Simulation summary

EtSH adsorbed on Si0.5Ge0.5(100)-(2×1), with one H on each dimer atom (coverage 0.82 per nm², intact) was studied in r2SCAN+rVV10 (remark: one random arrangement of the alloy), where its shortest nonbonded distance from adsorbate S to surface H equals 2.87 Å.